| Crystal | Case | Functional | Remark | Mean bond length ⟨r⟩ of the stretching bonds [angstrom] |
|---|---|---|---|---|
| amorphous Si₃N₄ at surface coverages of 4.3 nm⁻² for NH₂ and 4.3 nm⁻² for NH | band of the N-H stretch of hydrogen-bonded NH bonded to two Si (2 modes per cell), 1.2 nm² surface cell | PBEsol | one small patch, and a learned potential made the glass | 1.032 |
| Si(001)-2×1 with all other surface sites capped by H | band of the Ge-Cl stretch of Cl bonded to Ge (one mode per cell) at the reacting site before the step Cl* + H* → HCl(g) (with one atom from each of two neighbouring top atoms that aren't dimerised (GeH-Cl and GeH-H); each site atom also has an outer H), 2.4 nm² surface cell | PBEsol | - | 2.189 |
| (101)-oriented alpha-cristobalite SiO₂ with 4.9 Q3 Si-OH surface sites per nm² | band of the O-H stretch of weakly hydrogen-bonded OH bonded to Si (the lower in wavenumber of 2 such; one mode per cell) at the reacting site after the step O-H* + MoOCl4 → O-MoOCl3* + HCl, 1.6 nm² surface cell | rev-vdW-DF2 | the product may have lower forms | 0.979 |
| clean (2 × 1) Ge(001) surface | band of the Ge-H stretch of GeH bonded to three Ge (one mode per cell) at the reacting site after the step Si2H6(g) → Si2H5* + H* (at neighbouring atoms of two dimers in one row (bare Ge and bare Ge)), 2.6 nm² surface cell | PBEsol | the product may have lower forms | 1.558 |